4H-SiC, carbon-site gallium (Ga_C), Wyckoff 2b site, 4-fold coordinated by Si, mean neighbour distance 1.88 Å by hybrid DFT (HSE06) -> shortest Ga–Si bond length, q = -1 2.15 Å, Ga off-site displacement, q = -1 0.00 Å
Si, substitutional gallium impurity (Ga_Si) by hybrid DFT (HSE06) -> shortest Ga–Si bond length, q = 0 2.37 Å, Ga off-site displacement, q = 0 0.03 Å